Ir2CrGaO8 in Immm by DFT-LDA (remark: doubtful: it includes the strain energy of another functional's geometry) -> alloy formation enthalpy from the Cmmm parent compounds IrGaO4 and IrCrO4 -5.677 meV/atom